DFT results

Compound; Space group; Case; Theory; Result
B2NSb; P-6m2; -; rev-vdW-DF2; "density 4.196 g cm⁻³; mean nearest-neighbour distance 1.933 angstrom; unit-cell edge length a 3.348 angstrom; mean distance between the antimony site and the 3 closest atoms 1.933 angstrom"
AlInSb2; P-4m2; -; DFT-PBE; "density 4.868 g cm⁻³; mean nearest-neighbour distance 2.744 angstrom; unit-cell edge length a 4.532 angstrom; c 6.400 angstrom; mean distance between the indium site and the 4 closest atoms 2.839 angstrom"
Al2Cu2Se3Te; C2; uniaxially strained by -0.8% along [100]; DFT-PBEsol; orientationally averaged effective hole mass (harmonic average) 0.306 mₑ
zinc-blende SiGe; -; (001) biaxial strain, ε = +0.75%; Tersoff (force field); atomic volume 21 Å³/atom
VWO4; Cmmm; uniaxially strained by +2.4% along [100]; WC; atomic volume 11 Å³/atom
GeSi2O6; C2; (001) biaxial strain, ε = -0.75%; PET-OMat-S (machine-learned potential); atomic volume 13 Å³/atom
Re4Se5Te3; P3m1; -; DFT (LDA); net magnetic moment μ 0.0 Bohr magnetons per atom
Hf2Se3Te; P-3m1; P-3m1 order with 25% unlike pairs; rev-vdW-DF2; N(E) within ~0.4 eV of EF 0.175 states/eV per atom